Calculated properties

* AlNiTlF6 (space group #149), biaxial ε∥ = +3.6%, (0001) plane: DFT-HSE06 max. atomic spin moment ms 1.808 μB, E_strained − E_unstrained 12.73 meV per atom, mean in-plane stress (negative in compression) 3.858 GPa
* CrBaS2 (space group #129), ferromagnetic alignment: mBEEF max. atomic spin moment ms 3.706 μB